Calculated properties

InGa4NAs4 (R3m), (11-20) surface, 3.9 Å film
functional: r2SCAN
electron affinity (EA): 3.4 eV

(010)-oriented monoclinic FeNiSe4 surface (P21/c, No. 14), slab thickness = 11.6 Å
functional: r2SCAN
remark: doubtful
net magnetization: 0.2 μ_B/atom

Pd2Ni2AgIn5 (P3m1)
functional: MACE-MPA-0 (machine-learned potential)
bulk modulus: 84 GPa

NiAs-type PtSn, arsenic on the tin site, 1 out of 24
functional: HSE06
energy of substitution: 0.9 eV